Calculated properties

rev-vdW-DF2//r2SCAN+rVV10 run on Al2O3 (amorphous, initially bare) after 2-for-1 substitution of Br for O at 2.7 O sites per square nanometer, 1.11 nm² slab cell (remark: a rebuilt layer, which a real surface needn't reach; one patch of a glass that a learned potential made) finished: E_vac(modified) − E_vac(unmodified), each relative to the potential deep in the slab = 0.57 eV
rev-vdW-DF2//r2SCAN+rVV10 run on Ge(100)-(2×1), with one OH and one H on each dimer, and every OH on the same side of the row, after replacing 3.1 OH per nm² by Cl, 1.28 nm² cell (remark: r2SCAN+rVV10 missed its lab check on level shifts) finished: E_vac(modified) − E_vac(unmodified), each relative to the potential deep in the slab = 0.84 eV
RPBE//r2SCAN+rVV10 run on initially clean, unterminated 4H-SiC(11-20) after adsorbing 1.9 nm⁻² of I, 1.07 nm² slab cell (remark: r2SCAN+rVV10 missed its lab check on level shifts) finished: E_vac(modified) − E_vac(unmodified), each relative to the potential deep in the slab = -0.15 eV
rev-vdW-DF2//r2SCAN+rVV10 run on a rearranged form of bare monoclinic ZrO2(001), after adsorbing 11.2 HCl per nm², 1.07 nm² cell (remark: a rebuilt layer, which a real surface needn't reach) finished: E_vac(modified) − E_vac(unmodified), each relative to the potential deep in the slab = 1.06 eV